Computed values

Task: estimate the HSE06 result for SrLa4AcGa5HfO18 [#143].
Answer: calculated band gap 5.59 eV

Q: What does r²SCAN+rVV10 give for P42/mnm NiF2(101) on P212121 BaSiO3(001)?
A: The work of separation is 1.07 J/m², the shortest distance across is 2.05 Å and the interface dipole is 2.44 eV.

Task: estimate the r²SCAN+rVV10 result for a film of cubic CdSe(100) on Sb2Se3(100).
Answer: work of separation 0.266 J/m², shortest distance across 2.87 Å and interface dipole 0.481 eV

Q: What does r2SCAN give for TaB2 on a CdSe(0001) substrate?
A: The interface energy is 0.974 J/m².